Computed values

Within GGA-PBEsol, an isolated Ru adatom on one Co layer pseudomorphic with Cu(100) (remark: not checked against measurements; the adatom is metastable, as it's lower once it enters or rearranges the surface; the added element's arrangement is assumed) is found to have a hopping diffusion barrier in the easiest direction of 0.902 eV and a barrier for exchange with a surface atom of 0.348 eV. a Ge monomer on Ru(0001) was studied in GGA-PBEsol (remark: the same calculation in r2SCAN+rVV10 missed its lab check on barriers), where its hopping diffusion barrier in the easiest direction equals 0.226 eV.